First-principles data

formula	space group	system	functional	remark	result
ordered Ge0.25Si0.75O2	Fmm2	-	GGA-PBEsol	-	lattice constant a 5.335 Å; lattice constant b 12.78 Å; lattice constant c 13.03 Å; density 2.130 g/cm³; mean distance to the nearest neighbour 1.620 Å
ScGe2SbS5	-	sheet, +1% biaxial strain in its plane	GGA-PBEsol	doubtful	electron affinity 5.69 eV
cubic KTaO3	-	R3c before relaxation	MACE-MPA-0 (machine-learned potential)	doubtful	energy relative to the Pnma structure -225.7 meV/atom
CaHfS3	P3m1	-	GGA-PBE	-	mean electron effective mass 0.97 electron masses